Relaxed structures from a DFT study of an O vacancy near the interface of orthorhombic Hf0.5Zr0.5O2(100) on amorphous Al2O3

They can include metastable forms and reference structures, such as a clean host or a free molecule. Learned potentials proposed many of the starting structures, and made any amorphous part.

A periodic cell (Al108Hf50O361Zr50), relaxed in HSE06:
569
Lattice="11.3553 11.343 0 -11.2586 11.343 0 0 0 24.4208" pbc="T T T"
O -7.689 8.181 0.123
O 3.615 8.176 0.116
O -3.767 8.671 0.106
O 7.539 8.67 0.104
O -6.829 10.79 0.098
O 4.482 10.78 0.094
O -5.056 12.943 0.104
O 6.255 12.944 0.098
O -4.144 15.308 0.053
O 7.163 15.311 0.057
O 1.386 3.391 0.178
O -2.672 6.103 0.175
O 1.433 14.739 0.168
O -6.555 15.834 0.235
O 4.752 15.839 0.234
O -2.626 17.447 0.172
O -1.231 10.073 0.391
O 10.076 10.07 0.394
O -0.166 6.458 0.517
O -9.499 10.994 0.529
O 1.809 10.992 0.517
O -2.279 13.529 0.49
O 9.024 13.529 0.49
O -0.119 17.805 0.517
Zr 6.411 11.115 0.945
Zr -4.899 11.11 0.954
Zr 4.145 6.386 1.053
Zr -9.342 12.983 1.147
Zr 1.961 12.984 1.132
Zr -2.387 15.592 1.148
Zr 4.196 17.73 1.058
Zr -2.434 4.247 1.153
Zr -0.203 8.313 1.228
Zr -0.151 19.658 1.235
Hf 1.08 5.067 1.42
Hf 1.128 16.411 1.417
Hf -3.746 7.213 1.506
Hf -8.053 9.74 1.468
Hf 3.247 9.734 1.46
Hf -1.388 11.961 1.549
Hf -5.716 14.39 1.469
Hf 5.589 14.389 1.466
Hf -3.703 18.554 1.504
Hf 9.916 11.96 1.552
O -7.483 13.185 1.843
O 3.826 13.175 1.804
O -3.151 10.966 1.966
O 8.154 10.963 1.962
O -0.653 4.051 2.083
O 1.537 8.615 2.073
O -0.609 15.402 2.081
O 1.588 19.969 2.083
O -5.376 6.192 2.239
O 5.927 6.18 2.236
O -1.853 7.928 2.421
O -1.808 19.272 2.42
O 0.413 1.149 2.491
O 2.799 5.652 2.515
O -6.214 10.212 2.456
O 5.086 10.223 2.463
O 0.464 12.491 2.487
O 2.845 16.994 2.521
O -3.949 14.757 2.559
O 7.355 14.761 2.563
O -7.453 8.009 2.741
O 3.858 8.009 2.733
O -5.212 12.561 2.714
O 6.101 12.568 2.708
O 1.634 3.401 2.797
O -2.935 5.67 2.801
O 1.674 14.752 2.788
O -2.892 17.015 2.797
O -0.753 10.299 2.874
O -0.702 21.647 2.88
O 0.384 6.42 3.094
O -4.2 8.553 3.103
O 7.101 8.552 3.097
O -8.645 10.983 3.124
O 2.649 10.955 3.114
O 0.43 17.773 3.092
O -1.86 13.126 3.207
O 9.448 13.129 3.209
O -6.369 15.287 3.228
O 4.931 15.304 3.214
Zr -2.509 9.658 3.709
Zr 8.8 9.658 3.708
Zr 4.395 11.983 3.724
Zr -0.147 2.886 3.779
Zr 2.115 7.431 3.784
Zr -6.914 12.014 3.751
Zr -0.109 14.239 3.778
Zr 2.159 18.782 3.791
Zr -4.713 5.133 3.863
Zr -4.666 16.476 3.864
Hf 3.085 4.078 4.122
Hf -1.414 6.368 4.079
Hf -5.974 8.657 4.083
Hf 5.332 8.655 4.084
Hf -10.491 10.919 4.104
Hf 0.806 10.898 4.1
Hf -3.695 13.188 4.069
Hf 7.61 13.189 4.077
Hf 3.124 15.434 4.113
Hf -1.372 17.712 4.074
O -3.572 11.125 4.635
O 7.739 11.122 4.633
O 3.243 13.373 4.631
O -1.256 4.342 4.679
O -5.841 6.623 4.71
O 5.46 6.625 4.706
O 0.96 8.866 4.653
O -1.236 15.687 4.67
O 1.021 20.223 4.66
O 0.14 1.289 5.14
O 2.412 5.833 5.125
O -2.081 8.103 5.087
O -6.607 10.394 5.113
O 4.699 10.396 5.115
O 0.205 12.629 5.123
O 2.471 17.175 5.122
O -2.034 19.446 5.086
O -4.317 14.875 5.176
O 6.994 14.883 5.182
O 1.389 3.524 5.417
O -3.193 5.826 5.382
O -7.737 8.124 5.386
O 3.565 8.13 5.381
O -0.92 10.37 5.445
O -5.475 12.639 5.358
O 5.865 12.643 5.377
O 1.373 14.894 5.411
O -3.155 17.172 5.382
O -0.867 21.713 5.45
O -0.166 6.579 5.811
O -4.666 8.868 5.799
O 6.637 8.867 5.797
O -9.181 11.11 5.821
O 2.103 11.099 5.829
O -2.41 13.375 5.821
O 8.894 13.378 5.827
O 4.406 15.65 5.838
O -6.909 15.662 5.834
O -0.114 17.926 5.803
Zr -2.551 4.082 6.415
Zr 4.228 6.376 6.405
Zr -0.291 8.631 6.404
Zr -4.794 10.899 6.386
Zr 6.513 10.903 6.389
Zr -9.305 13.119 6.429
Zr 2.005 13.132 6.405
Zr -2.511 15.424 6.414
Zr 4.284 17.708 6.407
Zr -0.245 19.977 6.405
Hf 0.975 5.14 6.721
Hf -3.536 7.422 6.712
Hf -8.041 9.697 6.741
Hf 3.262 9.703 6.743
Hf -1.277 11.96 6.723
Hf 10.023 11.958 6.728
Hf -5.785 14.219 6.722
Hf 5.547 14.221 6.745
Hf 1.015 16.491 6.724
Hf -3.494 18.765 6.712
O -0.715 3.987 7.302
O -5.221 6.272 7.259
O 6.077 6.273 7.256
O 1.537 8.603 7.306
O -2.993 10.834 7.317
O 8.312 10.832 7.321
O -7.477 13.064 7.278
O 3.833 13.072 7.307
O -0.677 15.341 7.307
O 1.586 19.949 7.307
O 0.445 1.105 7.741
O 2.737 5.67 7.707
O 0.507 12.461 7.728
O -4.003 14.759 7.747
O 2.783 17.016 7.706
O -1.777 7.957 7.761
O -6.254 10.207 7.792
O 5.053 10.211 7.793
O 7.313 14.763 7.757
O -1.732 19.296 7.759
O -2.849 5.675 7.989
O -7.406 7.96 8.006
O 3.899 7.962 8.005
O -0.661 10.209 8.038
O -5.12 12.499 8.032
O 6.192 12.502 8.043
O -2.81 17.016 7.988
O -0.616 21.543 8.043
O 1.609 3.396 8.069
O 1.662 14.74 8.057
O 0.391 6.3 8.445
O -4.13 8.523 8.45
O 7.173 8.522 8.45
O 0.436 17.648 8.448
O -8.613 10.827 8.491
O 2.697 10.822 8.497
O -1.849 13.125 8.477
O 9.455 13.127 8.482
O -6.358 15.325 8.48
O 4.957 15.335 8.488
Zr -4.67 5.161 9.012
Zr 2.127 7.384 9.009
Zr -6.862 11.92 9.049
Zr 4.443 11.925 9.049
Zr -0.144 14.209 9.048
Zr -4.631 16.498 9.005
Zr 2.177 18.727 9.01
Zr -0.195 2.864 9.055
Zr -2.456 9.713 9.082
Zr 8.848 9.71 9.085
Hf -10.477 10.813 9.3
Hf 0.832 10.815 9.298
Hf 3.107 4.006 9.372
Hf -1.412 6.394 9.353
Hf -5.911 8.573 9.406
Hf 5.393 8.574 9.407
Hf -3.649 13.194 9.41
Hf 7.661 13.194 9.422
Hf 3.157 15.347 9.368
Hf -1.369 17.733 9.351
O -5.916 6.537 9.832
O 5.385 6.535 9.829
O 0.95 8.813 9.925
O -8.048 13.31 9.938
O 3.261 13.314 9.948
O 1.001 20.155 9.928
O -1.218 4.372 10.001
O -3.58 11.174 9.977
O 7.73 11.174 9.983
O -1.173 15.713 9.999
O 2.46 5.737 10.242
O 2.513 17.078 10.239
O 0.208 1.193 10.303
O 0.259 12.538 10.295
O -4.217 14.934 10.335
O 7.091 14.938 10.341
O -1.995 8.12 10.416
O -1.947 19.458 10.415
O -3.227 5.888 10.546
O -6.551 10.335 10.504
O 4.755 10.334 10.509
O -3.184 17.228 10.544
O -0.987 10.436 10.634
O 10.32 10.432 10.637
O 1.322 3.48 10.729
O -7.767 8.062 10.667
O 3.538 8.062 10.667
O -5.51 12.692 10.718
O 5.799 12.693 10.723
O 1.367 14.825 10.722
O -4.512 8.901 11.004
O 6.796 8.901 11.003
O -0.173 6.618 11.176
O -9.181 10.927 11.193
O 2.122 10.928 11.194
O -2.357 13.369 11.159
O 8.953 13.371 11.164
O -6.885 15.581 11.229
O 4.422 15.581 11.232
O -0.125 17.959 11.175
Zr -9.379 12.902 11.531
Zr 1.927 12.903 11.53
Zr 4.107 6.28 11.639
Zr -2.63 15.503 11.65
Zr 4.157 17.621 11.64
Zr -2.677 4.162 11.654
Zr -0.239 8.759 11.651
Zr -4.784 10.862 11.701
Zr 6.522 10.861 11.703
Zr -0.19 20.099 11.651
Hf 0.803 5.058 11.892
Hf 0.851 16.4 11.889
Hf -3.425 7.419 11.963
Hf -3.378 18.759 11.961
Hf -7.912 9.539 12.118
Hf 3.395 9.54 12.118
Hf -1.248 11.959 12.175
Hf 10.063 11.957 12.178
Hf -5.934 14.072 12.228
Hf 5.373 14.073 12.231
O -5.399 6.847 12.34
O 5.906 6.849 12.339
O -0.852 4.13 12.658
O 2.356 5.933 12.732
O -2.863 10.687 12.712
O 8.444 10.686 12.714
O -0.805 15.474 12.655
O 2.404 17.277 12.73
O 1.509 8.541 12.792
O -7.846 13.326 12.768
O 3.459 13.326 12.769
O 1.559 19.883 12.792
O 0.391 1.647 12.929
O 0.435 12.992 12.925
O -4.158 14.723 12.959
O 7.15 14.723 12.963
O -2.991 5.71 13.098
O -1.625 8.09 13.128
O -0.184 10.358 13.112
O -2.944 17.051 13.096
O -1.577 19.431 13.128
O -0.134 21.7 13.113
O -6.099 9.792 13.181
O 5.209 9.791 13.183
O -5.156 12.252 13.213
O 6.151 12.252 13.216
O -7.488 7.707 13.435
O 3.818 7.708 13.434
O -3.913 8.259 13.83
O 7.394 8.257 13.83
O -1.875 1.978 13.905
Al -0.338 2.987 13.946
O 1.366 3.88 13.914
Al -5.675 7.807 13.891
Al 5.631 7.808 13.89
O -8.432 10.44 13.905
O 2.875 10.441 13.905
O -1.83 13.323 13.902
Al -0.292 14.332 13.944
O 1.413 15.224 13.912
Al 2.112 7.166 14.051
Al -2.63 9.511 14.081
Al 8.677 9.509 14.082
O -6.851 15.147 14.142
O 4.456 15.147 14.142
Al 2.161 18.508 14.051
Al 2.886 2.907 14.195
Al 1.203 9.917 14.197
Al 2.933 14.251 14.195
Al 1.252 21.259 14.198
Al -3.34 14.074 14.36
Al 7.97 14.072 14.362
O 0.313 6.379 14.47
O 0.362 17.722 14.47
Al -3.622 5.746 14.746
Al -1.127 7.362 14.74
Al -3.575 17.09 14.745
Al -1.078 18.705 14.74
O -5.375 6.084 14.793
O 5.93 6.085 14.791
Al -4.856 11.67 14.842
Al 6.451 11.669 14.844
Al -7.09 9.945 15.013
Al 4.216 9.946 15.013
Al 4.474 5.18 15.203
Al 4.523 16.523 15.204
O 1.586 8.429 15.292
O 7.782 10.548 15.269
O -3.524 10.55 15.268
O 1.636 19.771 15.292
O -3.21 4.143 15.413
Al 0.965 4.971 15.406
O 2.756 5.821 15.357
O -1.268 9.059 15.4
O -3.164 15.487 15.411
Al 1.013 16.314 15.405
O 2.805 17.163 15.356
O -1.22 20.401 15.4
O -6.028 8.527 15.493
O 5.278 8.527 15.493
O -4.254 13.152 15.493
O 7.055 13.15 15.494
O -0.501 3.876 15.588
O -10.528 10.975 15.642
O 0.779 10.976 15.641
O -8.92 13.444 15.555
O 2.384 13.449 15.556
O -0.454 15.22 15.586
O -2.384 6.606 15.733
O -2.336 17.949 15.732
O -6.239 11.318 15.809
O 5.067 11.319 15.809
O -8.062 9.931 16.533
O 3.244 9.931 16.533
Al -9.599 12.243 16.515
Al 1.708 12.245 16.513
Al -0.288 9.964 16.59
Al -0.24 21.307 16.591
Al -1.936 3.991 16.657
Al -1.89 15.337 16.655
O 4.444 4.901 16.956
Al -5.182 8.15 17.001
Al 6.124 8.15 17.001
Al 2.21 8.639 16.954
Al -3.092 10.306 16.963
Al 8.214 10.305 16.964
O 4.493 16.245 16.957
Al 2.259 19.983 16.954
O 1.164 5.235 17.226
Al -3.927 13.334 17.189
Al 7.38 13.334 17.19
O 1.212 16.578 17.226
O -2.224 2.33 17.276
O -3.447 8.631 17.331
O 7.86 8.63 17.332
O -2.176 13.674 17.272
O -4.655 6.463 17.431
O -1.489 10.905 17.444
O 9.817 10.904 17.445
O -4.608 17.806 17.43
Al 2.918 5.663 17.485
Al -6.964 10.999 17.497
Al 4.343 10.999 17.497
Al 2.967 17.007 17.485
Al -2.749 6.881 17.675
Al -2.701 18.224 17.675
O 0.472 1.382 17.757
O 3.086 7.382 17.779
O 0.715 9.167 17.814
O -3.949 11.642 17.761
O 7.358 11.642 17.762
O 0.521 12.727 17.756
O 3.134 18.726 17.779
O 0.764 20.51 17.814
O -5.958 9.418 17.933
O 5.349 9.419 17.932
O -8.47 11.973 17.859
O 2.837 11.975 17.858
O -4.809 14.574 17.884
O 6.498 14.575 17.883
Al -5.319 16.207 17.911
Al 5.988 16.207 17.912
O -2.317 5.081 17.989
O -2.27 16.424 17.988
Al -1.194 1.203 18.203
Al -1.146 12.548 18.198
O -0.98 7.152 18.266
O -0.931 18.495 18.266
Al 0.21 5.851 18.6
Al 0.259 17.195 18.6
O -6.199 11.646 19.003
O 5.108 11.647 19.003
Al -9.618 12.421 19.18
Al 1.689 12.421 19.178
O 3.099 5.341 19.306
Al 0.042 8.336 19.312
O 3.148 16.685 19.306
Al 0.091 19.68 19.313
O 1.209 6.997 19.493
Al -4.372 11.449 19.473
Al 6.935 11.45 19.473
O 1.258 18.34 19.494
Al -6.314 9.216 19.617
Al 4.994 9.216 19.616
O -3.327 6.805 19.728
O -5.402 16.284 19.677
O 5.905 16.284 19.678
O -3.279 18.149 19.727
O -1.128 2.098 19.773
O 1.664 2.835 19.755
O -0.462 4.724 19.776
Al 3.051 7.242 19.766
O -8.089 9.198 19.846
O 3.218 9.198 19.844
O -1.083 13.441 19.77
O 1.712 14.178 19.754
O -0.415 16.067 19.773
Al 3.099 18.586 19.767
O -6.32 7.478 19.874
O 4.988 7.477 19.872
Al -2.271 5.136 19.961
O -10.783 11.183 19.99
O 0.524 11.183 19.989
Al -2.223 16.479 19.96
O -1.476 8.9 20.146
O -2.512 11.504 20.053
O 8.798 11.506 20.052
O -1.427 20.245 20.146
O -3.193 3.697 20.319
Al 3.038 3.878 20.251
Al -5.002 6.46 20.35
Al 6.305 6.46 20.349
O -6.821 14.179 20.337
O 4.486 14.179 20.34
O -3.145 15.04 20.32
Al 3.087 15.222 20.251
Al 0.068 3.188 20.414
O -4.909 10.021 20.366
O 6.399 10.021 20.364
Al -6.82 12.423 20.446
Al 4.486 12.422 20.447
O -4.467 12.978 20.364
O 6.841 12.978 20.366
Al 0.114 14.53 20.409
O -8.499 11.882 20.513
O 2.807 11.881 20.51
Al -4.994 14.725 20.481
Al 6.314 14.726 20.484
Al -2.677 13.31 20.643
Al 8.631 13.311 20.643
Al -1.07 10.592 20.669
Al 10.238 10.592 20.671
Al -9.254 10.237 20.754
Al 2.052 10.236 20.752
O 0.824 8.937 20.978
O 0.872 20.28 20.98
Al -2.402 7.696 21.152
Al -2.352 19.039 21.151
O -1.988 5.99 21.571
O -1.938 17.334 21.569
O 3.035 7.17 21.81
O 3.084 18.516 21.815
O 2.495 4.291 21.942
O 2.544 15.636 21.941
O -3.567 8.713 22.04
O 7.741 8.712 22.039
O -6.265 11.645 21.972
O 5.041 11.643 21.971
O 0.201 2.752 22.126
O -4.89 6.261 22.087
Al -4.996 10.3 22.118
Al 6.312 10.298 22.116
O 0.245 14.096 22.121
O -4.842 17.601 22.086
O -5.037 14.87 22.293
O 6.274 14.873 22.294
Al 0.266 8.115 22.415
O -8.526 10.095 22.425
O 2.781 10.093 22.421
O -1.02 10.56 22.421
O 10.287 10.56 22.424
O -2.536 13.408 22.411
O 8.774 13.409 22.411
Al 0.316 19.459 22.418
O 0.465 6.357 22.45
O 0.514 17.701 22.452
Al 2.123 5.902 22.649
O -6.013 8.894 22.57
O 5.295 8.891 22.565
Al 2.173 17.246 22.652
Al -7.716 8.553 22.814
Al 3.592 8.55 22.807
Al 1.775 2.977 22.925
O -1.445 7.983 22.903
Al 1.82 14.32 22.917
O -1.396 19.326 22.902
Al -4.714 7.784 23.119
Al 6.594 7.782 23.117
Al -7.627 11.485 23.11
Al 3.679 11.482 23.109
Al -1.247 5.998 23.298
Al -1.199 17.344 23.297
Al -1.132 2.467 23.428
Al -2.467 9.578 23.413
Al 8.841 9.576 23.414
O -3.892 10.863 23.405
O 7.416 10.862 23.404
O -8.536 12.945 23.402
O 2.766 12.943 23.39
Al -3.979 13.844 23.399
Al -1.086 13.811 23.425
Al 7.335 13.849 23.401
Al -5.204 16.329 23.415
Al 6.104 16.332 23.417
O -1.268 4.223 23.786
O 0.806 8.938 23.839
Al 0.236 10.676 23.826
O -1.221 15.567 23.784
O 0.856 20.281 23.843
Al 0.285 22.019 23.832
O -0.177 1.091 24.24
O -0.127 12.436 24.234
O -5.383 6.687 24.342
O 5.925 6.686 24.341
O 2.427 5.825 24.375
O 2.476 17.174 24.378
